Compound	Space group	Case	Method	Result
CuZnO2	Pmma	(110) surface, 3.9 Å film	GGA-PBEsol	work function φ 5.20 eV
hafnium germanate	#65	neutral O interstitial (O$_{i}$), 24 atoms per supercell, pure elements as reference	MACE-MPA-0+D3(BJ) (machine-learned potential)	formation enthalpy 1.42 eV
ordered In$_{0.5}$Ga$_{0.5}$N(010) surface	#8	thickness t = 15.1 Å	GGA-PBEsol	specific surface energy 1.57 J/m2
Sc$_{4}$AlInN$_{6}$	#8	-	GGA-PBEsol	enthalpy of formation -1.52 eV per atom